Simulation summary

Calculations on orthorhombic TiSi(100) (Cmmm, #65) (10.9 Å film) with revPBE (remark: doubtful: it includes the strain energy of another functional's geometry) yield a surface energy σ of 1.41 J/m².